First-principles data

- sillenite-type Bi₁₂GeO₂₀(100) covered by K2NiF4-type Ba₂ZrS₄(001): r2SCAN+rVV10 work of separation 0.76 J/m², shortest distance across 2.55 Å, interface dipole -0.73 eV
- hexagonal Cr₂AlC(0001)/thortveitite-type In₂Si₂O₇(110): r2SCAN+rVV10 with HSE06 band edges (remark: this method failed a lab check: a barrier's change between two metals on one substrate) electron barrier 0.47 eV, hole barrier 4.31 eV
- β-Al0.25Ga1.75O3/β-Al0.25In0.25Ga1.5O3 on β-Al1.5In0.5O3(010): a dielectric-dependent hybrid + spin-orbit coupling electron barrier from the first layer into the second -0.245 eV, calculated first layer's gap 5.269 eV, calculated second layer's gap 5.005 eV
- Hf₂Cu/AlGaSb₂(001) Schottky junction: r2SCAN with HSE06 band edges (remark: this method failed its lab check) electron barrier 0.28 eV, hole barrier 0.56 eV
- Zr3Cu4Si2 on BAs(001): DFT (r2SCAN) interface energy 0.91 J/m²
- 1L GaS supported on Sb(0001): r2SCAN+rVV10 unrelaxed work of separation 0.201 J/m², spacing 3.575 Å, work function of the contact 4.210 eV, change of vacuum level on adding the sheet -0.079 eV
- cubic SnF₃(100) covered by rhombohedral Ni₃Se₂(10-11): r2SCAN+rVV10 shortest distance across 2.03 Å, interface dipole -0.60 eV
- Hf2Si on Si(111), with segregated F: DFT (r2SCAN) interface energy -0.23 J/m²
- In(101) on ZrO2(001) (tetragonal zirconia structure): r2SCAN+rVV10 spacing 2.51 Å
- In₀.₇₅Ga₀.₂₅As₀.₈₁₂₅Sb₀.₁₈₇₅/InAs interface on a (001) InAs substrate: HSE06 + spin-orbit coupling electron barrier from the first layer into the second -0.074 eV, hole barrier from the first layer into the second 0.210 eV, calculated first layer's gap 0.164 eV, calculated second layer's gap 0.300 eV
- W₃Ir–Al₂O₃ interface: DFT (r2SCAN) (remark: a learned potential made the glass; this method failed a lab check: effective work function on HfO₂) effective work function 4.213 eV
- R-3m CuAlO2(01-12) on R-3m Al4C3(0001): r2SCAN+rVV10 work of separation 0.95 J/m², shortest distance across 1.93 Å, interface dipole -0.23 eV